compound; functional; remark; result; measured
rutile SnO2; HSEsol; -; bulk modulus B 224 GPa; bulk modulus 205 GPa
AlTi4N3 MAX phase; r2SCAN+rVV10; without LO-TO splitting; highest phonon wavenumber at q = 0 (without LO–TO splitting) 620 cm⁻¹; highest zone-centre phonon 596 cm⁻¹ (highest Raman-active mode, E1g, Raman spectroscopy)